[r2SCAN+D3(BJ)] C2N2Se3 (space group Pnma): maximum first-shell bond length around selenium = 2.351 Å
[HSE06+D3] orthorhombic Sb2Se3 (space group Pnma): maximum first-shell bond length around selenium = 2.786 Å
[HSE06+D3] Bi3SbSe2Te4 (space group Pm), biaxially strained by -1% in the (010) plane: maximum first-shell bond length around selenium = 3.088 Å
[HSE06] Tl2Cu2ZrSe4 (space group C2/m), biaxially strained by +0.5% in the (001) plane: maximum first-shell bond length around selenium = 2.722 Å
[HSE06] Pb5SnS5Se (space group Pm), uniaxially strained by -2% along [100]: maximum first-shell bond length around selenium = 3.050 Å
[r²SCAN] Fe2TeSeS2 (space group Pm), biaxially strained by +2% in the (100) plane: maximum first-shell bond length around selenium = 2.584 Å, ε⊥ (normal to the (100) plane) = -1.162 %
[r²SCAN] Ag2ZnSiSSe3 (space group Cm), biaxially strained by -1.2% in the (001) plane: maximum first-shell bond length around selenium = 3.136 Å, ε⊥ (normal to the (001) plane) = 1.724 %
[HSE06] Al2Se3S2 (space group Cm), uniaxially strained by -1% along [010]: maximum first-shell bond length around selenium = 2.842 Å, mean strain normal to the load axis = 0.408 %
[HSE06+D3] SeOH2 (space group Pca2_1): maximum first-shell bond length around selenium = 1.478 Å
[r2SCAN+rVV10] MoSe2 (space group C2/m), pressurized to 1.5 GPa: maximum first-shell bond length around selenium = 2.629 Å, (V − V0)/V0 = -3.935 %
[r²SCAN] Nb2SeS (space group Cm), biaxially strained by +1% in the (001) plane: maximum first-shell bond length around selenium = 2.711 Å, ε⊥ (normal to the (001) plane) = -0.743 %
[r2SCAN+D3(BJ)] Te3Se4 (space group C2/m), at 4.5 GPa: maximum first-shell bond length around selenium = 2.854 Å, (V − V0)/V0 = -12.31 %